Computed values

Crystal  Space group  Theory  Remark  Result
MgZn2Be2Te5  I-42d  r2SCAN+rVV10  -  crystallographic density Dx 5.06 g cm⁻³; E_compound − E_competing phases 28 meV atom⁻¹; cohesive energy Ec 3.12 eV per atom
Ni2SeS  P4/nmm  r2SCAN+rVV10  -  V/N 17 Å³/atom
hexagonal iron scandium rhodium oxide Fe3ScRh2O9  P6_3/mcm, no. 193  r2SCAN+U  -  V/N 11 Å³/atom
CuSn2Bi3  P-3  r2SCAN+rVV10  -  heat of formation 0.1 eV per atom
rhombohedral manganese molybdenum oxide Mn3MoO6  R3, no. 146  DFT-r2SCAN  -  V/N 11 Å³/atom
trigonal gallium aluminum nitride GaAlN2  P3m1, no. 156  DFT-HSE06  -  calculated band gap 4.2 eV
monoclinic strontium lanthanum tungsten nitride Sr3LaWN5  P2_1/c, no. 14  DFT-r2SCAN  -  V/N 18 Å³/atom
monoclinic GeIr2O7  P2_1/c, no. 14  r2SCAN+rVV10  -  V/N 11 Å³/atom
monoclinic VAgP2O7  P2_1/c, no. 14  r2SCAN+U  -  heat of formation -2.3 eV per atom
orthorhombic caesium metaphosphate  Pnma, no. 62  r2SCAN0  -  calculated band gap 7.8 eV
monoclinic titanium vanadium nitride Ti3VN5  Cm, no. 8  DFT-r2SCAN  -  heat of formation -1.6 eV per atom
monoclinic K2CuMn2S4H  Cm, no. 8  a study of an altermagnet's splitting in HSE06 (with r2SCAN's k-mesh correction)  from a coarse k-mesh  mean altermagnetic spin-splitting energy calculated with the HSE06 hybrid functional 0.097 eV
KAsTeO6  P312  r2SCAN+rVV10  -  αV/3 at 300 K (r2SCAN, full QHA) 11.8 10⁻⁶/K; absolute ratio of negative- to positive-Grüneisen mode contributions to thermal expansion at 300 K, calculated with r²SCAN 0.00 %; minimum eigenvalue of the thermal expansion tensor at T = 300 K calculated with r2SCAN 4.2 10⁻⁶/K; r2SCAN linear thermal expansion coefficient (LTEC) along the direction of maximum expansion at 300 K 24.5 10⁻⁶/K
orthorhombic Th2MnCN2  Immm, no. 71  DFT-r2SCAN  -  heat of formation -1.2 eV per atom
cubic palladium sulfide Pd3S4  Fd-3m, no. 227  DFT-r2SCAN  -  incompressibility 114 GPa
monoclinic manganese iridium copper telluride Mn3IrCu3Te  C2/m, no. 12  DFT-r2SCAN  -  max. atomic moment 3.79 Bohr magnetons; saturation magnetisation μ_0M_s 0.00 T; unsigned degree of spin polarisation at EF 0.00 %; energy by which FM order is favored over the best competing order -88 meV per magnetic atom